Calculated properties

Ag3TeSe4 (Cmmm)
functional: PBEsol
shear modulus: 21 GPa
Young's modulus: 58 GPa

Rb2NaCrF6 (rubidium sodium chromium fluoride) (Fm-3m)
functional: r2SCAN+U
shear modulus: 29 GPa
Young's modulus: 73 GPa

Y3HfN4 (yttrium hafnium nitride) (C2/m)
functional: r²SCAN
shear modulus: 146 GPa
Young's modulus: 350 GPa

ilmenite TiCdO3
functional: r²SCAN
shear modulus: 57 GPa
Young's modulus: 153 GPa
expt.: TiCdO3 (perovskite, Pnma): shear modulus 98 GPa (isotropic aggregate)

Lu2UO6 (lutetium uranium oxide) (Immm)
functional: r²SCAN
shear modulus: 79 GPa
Young's modulus: 210 GPa

Ru-Rh compound Ru5Rh4 (I4/mmm)
functional: r2SCAN+rVV10
shear modulus: 203 GPa
Young's modulus: 503 GPa

AlB2 (aluminum boride) (P6/mmm)
functional: PBEsol
shear modulus: 124 GPa
Young's modulus: 305 GPa
expt.: Young's modulus 500 GPa (single crystal, platelets, tensile, in platelet plane)

CoSc2GeSi (C2/m)
functional: PBEsol
shear modulus: 80 GPa
Young's modulus: 197 GPa

MgFeC2O6 (R-3)
functional: r2SCAN+U
shear modulus: 54 GPa
Young's modulus: 142 GPa

Sr-Ga-Al compound Sr2Ga3Al (P-6m2)
functional: r²SCAN
shear modulus: 35 GPa
Young's modulus: 84 GPa

CsCuS3 (cesium copper sulfide) (C2/c)
functional: r2SCAN+rVV10
shear modulus: 11 GPa
Young's modulus: 28 GPa

SnCdCu2SeS3 (Cm)
functional: r²SCAN
shear modulus: 25 GPa
Young's modulus: 66 GPa

Yb-Mg-Bi compound YbMg2Bi2 (P-3m1)
functional: r²SCAN
shear modulus: 27 GPa
Young's modulus: 66 GPa

RbBS2 (R-3c)
functional: r²SCAN
shear modulus: 6 GPa
Young's modulus: 15 GPa

Sr3Ni7N4 (strontium nickel nitride) (Immm)
functional: PBEsol
shear modulus: 42 GPa
Young's modulus: 111 GPa

AgCdAlTe3 (Cm)
functional: r²SCAN
shear modulus: 15 GPa
Young's modulus: 42 GPa

ScZr4N5 (scandium zirconium nitride) (C2/m)
functional: r²SCAN
shear modulus: 164 GPa
Young's modulus: 406 GPa

yavapaiite-type SrGeP2O8 (C2/m)
functional: r²SCAN
shear modulus: 60 GPa
Young's modulus: 147 GPa

La3TeS2 (P-3m1)
functional: r2SCAN+rVV10
shear modulus: 37 GPa
Young's modulus: 95 GPa

clinopyroxene MnCaSi2O6
functional: r2SCAN+U
shear modulus: 58 GPa
Young's modulus: 147 GPa

Ag-Al compound Ag8Al (P-31m)
functional: r²SCAN
shear modulus: 28 GPa
Young's modulus: 78 GPa

PdCuSbS3 (P212121)
functional: r²SCAN
shear modulus: 24 GPa
Young's modulus: 62 GPa

Sc2NiSi (Amm2)
functional: r2SCAN+rVV10
shear modulus: 52 GPa
Young's modulus: 134 GPa

Sr7GeN6 (Pbcn)
functional: r²SCAN
shear modulus: 42 GPa
Young's modulus: 105 GPa

Sr-Au-Bi compound Sr2Au3Bi (Fmmm)
functional: r²SCAN
shear modulus: 16 GPa
Young's modulus: 42 GPa

Sb4As2Se3 (P-3m1)
functional: r2SCAN+rVV10
shear modulus: 22 GPa
Young's modulus: 54 GPa

carlfriesite (CaTe3O8)
functional: r²SCAN
shear modulus: 46 GPa
Young's modulus: 112 GPa

Sc-Ni-Tl compound Sc2Ni2Tl (Cmmm)
functional: r²SCAN
shear modulus: 37 GPa
Young's modulus: 99 GPa

MnP-type NiGe
functional: r²SCAN
shear modulus: 70 GPa
Young's modulus: 182 GPa

Ti-Mn compound Ti3Mn (Fm-3m)
functional: r²SCAN
shear modulus: 52 GPa
Young's modulus: 131 GPa

Sc3Se4 (C2/m)
functional: r2SCAN+rVV10
shear modulus: 49 GPa
Young's modulus: 119 GPa

MgZrN2 (magnesium zirconium nitride) (R-3m)
functional: r²SCAN
shear modulus: 134 GPa
Young's modulus: 325 GPa